r²SCAN run on Ti5Si3 in P63/mcm, interstitial V finished: V magnetic moment = 0 Bohr magnetons, defect relaxation volume = 13.2 Å3, minimum V-Ti distance = 2.44 Å, minimum V-Si distance = 3.15 Å